DFT results

- Mg₈V₅O₁₆ (space group No. 1): r2SCAN+U electron DOS effective mass 24 m0, effective density of states in the conduction band at 300 K 2.9e+21 per cm³, energy offset of the next same-spin conduction band 0.17 eV, hole DOS effective mass 21 m0, valence band effective density of states Nv at 300 K 2.4e+21 per cm³, E(VB) − E(VB−1) in the spin channel of the valence-band maximum 0.01 eV
- Ho4GaSbS9 (space group Aea2): r2SCAN electron DOS effective mass 3.4 m0, effective density of states in the conduction band at 300 K 1.5e+20 per cm³, energy separation to the next conduction band 0.00 eV, hole effective mass 2.3 m0, hole DOS effective mass 4.8 m0, valence band effective density of states Nv at 300 K 2.6e+20 per cm³
- Na₂NpTiS₄ (space group No. 10): r2SCAN electron DOS effective mass 3.6 m0, effective density of states in the conduction band at 300 K 1.7e+20 per cm³, energy offset of the next same-spin conduction band 0.21 eV, hole effective mass 1.2 m0, hole DOS effective mass 2.9 m0, valence band effective density of states Nv at 300 K 1.2e+20 per cm³
- Cs₃Na₂CuAs₂ (space group No. 194): r2SCAN+rVV10 electron DOS effective mass 0.26 m0, effective density of states in the conduction band at 300 K 3.4e+18 per cm³, energy separation to the next conduction band 0.39 eV, hole effective mass 2.1 m0, hole DOS effective mass 4.8 m0, valence band effective density of states Nv at 300 K 2.7e+20 per cm³
- K₂AuInCl₆ (space group No. 1): r2SCAN+rVV10 electron DOS effective mass 0.65 m0, effective density of states in the conduction band at 300 K 1.3e+19 per cm³, energy separation to the next conduction band 1.41 eV, hole effective mass 5.6 m0, hole DOS effective mass 7.7 m0, valence band effective density of states Nv at 300 K 5.4e+20 per cm³
- NaCeBe₂H₈ (space group No. 148): r2SCAN electron DOS effective mass 25 m0, effective density of states in the conduction band at 300 K 3.1e+21 per cm³, energy offset of the next same-spin conduction band 0.06 eV, energy offset to the CBM of the other spin channel 0.61 eV, hole DOS effective mass 24 m0, valence band effective density of states Nv at 300 K 2.9e+21 per cm³
- Bi₃InSn₂Se₈ (space group No. 12): r2SCAN+rVV10 electron DOS effective mass 0.40 m0, effective density of states in the conduction band at 300 K 6.2e+18 per cm³, energy separation to the next conduction band 0.58 eV, hole effective mass 0.78 m0, hole DOS effective mass 1.2 m0, valence band effective density of states Nv at 300 K 3.3e+19 per cm³
- RbGe₂N₃ (space group No. 36): r2SCAN electron DOS effective mass 0.23 m0, effective density of states in the conduction band at 300 K 2.7e+18 per cm³, energy separation to the next conduction band 1.89 eV, hole effective mass 1.6 m0, hole DOS effective mass 1.7 m0, valence band effective density of states Nv at 300 K 5.7e+19 per cm³
- BaSrZrSnO₆ (space group No. 216): r2SCAN electron DOS effective mass 1.0 m0, effective density of states in the conduction band at 300 K 2.5e+19 per cm³, energy separation to the next conduction band 0.06 eV, hole effective mass 2.0 m0, hole DOS effective mass 6.2 m0, valence band effective density of states Nv at 300 K 3.8e+20 per cm³
- Li₂B₆O₉F₂ (space group No. 9): r2SCAN electron DOS effective mass 0.66 m0, effective density of states in the conduction band at 300 K 1.4e+19 per cm³, energy separation to the next conduction band 0.60 eV, hole effective mass 8.1 m0, hole DOS effective mass 10 m0, valence band effective density of states Nv at 300 K 8.4e+20 per cm³
- OsC4O4Cl2 (space group P42/mnm): r2SCAN+rVV10 electron DOS effective mass 12 m0, effective density of states in the conduction band at 300 K 1e+21 per cm³, energy separation to the next conduction band 0.00 eV, hole effective mass 4.1 m0, hole DOS effective mass 8.9 m0, valence band effective density of states Nv at 300 K 6.7e+20 per cm³
- CuInTi₄Se₈ (space group No. 160): r2SCAN electron DOS effective mass 9.3 m0, effective density of states in the conduction band at 300 K 7.1e+20 per cm³, energy offset of the next same-spin conduction band 0.00 eV, hole effective mass 8.1 m0, hole DOS effective mass 13 m0, valence band effective density of states Nv at 300 K 1.1e+21 per cm³
- RbSnF₅ (space group No. 15): r2SCAN electron DOS effective mass 0.80 m0, effective density of states in the conduction band at 300 K 1.8e+19 per cm³, energy separation to the next conduction band 1.99 eV, hole DOS effective mass 29 m0, valence band effective density of states Nv at 300 K 3.8e+21 per cm³, ΔE(VB1–VB2) 0.00 eV
- tetragonal Sr₂MgMoO₆: r2SCAN electron DOS effective mass 2.8 m0, effective density of states in the conduction band at 300 K 1.2e+20 per cm³, energy separation to the next conduction band 0.56 eV, hole effective mass 2.2 m0, hole DOS effective mass 8.2 m0, valence band effective density of states Nv at 300 K 5.9e+20 per cm³
- Li₂OsO₅ (space group No. 9): r2SCAN electron DOS effective mass 12 m0, effective density of states in the conduction band at 300 K 1e+21 per cm³, energy separation to the next conduction band 0.00 eV, hole effective mass 6.9 m0, hole DOS effective mass 8.8 m0, valence band effective density of states Nv at 300 K 6.5e+20 per cm³
- Li₄CeSm₃S₈ (space group No. 166): r2SCAN electron DOS effective mass 0.68 m0, effective density of states in the conduction band at 300 K 1.4e+19 per cm³, energy offset of the next same-spin conduction band 0.00 eV, energy offset to the CBM of the other spin channel 0.04 eV, hole DOS effective mass 18 m0, valence band effective density of states Nv at 300 K 1.8e+21 per cm³